Calculations on chlorine substituting for oxygen in amorphous InGaZnO₄ generated with a cooling rate of 3 K/ps (O site coordinated by one Ga (1.88 Å), two Zn (2.02, 2.10 Å) and one In (2.29 Å) in the pristine host, Fermi level at CBM, relative to ½Cl₂ and ½O₂) with HSE06 (remark: a learned potential made the glass; not checked against measurements; one site in one model; includes a lasting rearrangement of the glass) yield an energy of formation for charge state +1 of 1.69 eV and an energy of formation for charge state -1 of 3.59 eV.
With rev-vdW-DF2, we obtain for As in place of one Ir atom 3.5 Å below the Si-terminated IrSi(011) surface (axes b < a < c) (remark: this method missed its lab check on pure metals; a whole plane shifted sideways, so it may depend on the slab's size) a formation energy of substitutional As at the Ir site relative to AsH₃(g) − 3/2 H₂(g) and Ir(s) of 1.30 eV.